Simulation summary

Formula	Case	Theory	Remark	Result
bilayer of WSSe (S-W-Se from the bottom) on MoSSe (S-Mo-Se from the bottom) sliding from AbA BaB to AbA CbC stacking	site order bottom to top, uppercase = anion, coherently strained layers	HSE06-D3(BJ) on r²SCAN+rVV10 geometries	not checked against measurements	change in the electrostatic potential discontinuity, top-side minus bottom-side vacuum -13.7 mV; switchable 2D polarization (half the absolute change in out-of-plane dipole moment per unit area) 0.061 pC/m
a-Si:H with 10 at.% H (H12Si108 model)	one Ar atom, most favorable site in one cell, center to nearest glass atom 2.83 Å before insertion, shortest contact after insertion 2.98 Å for Ar–Si, no thermal motion	r²SCAN+rVV10	a learned potential made the glass	argon partial charge from Bader analysis -0.08 e; greatest distance moved by any atom of the glass 0.15 Å; distortion energy of the glass matrix 0.12 eV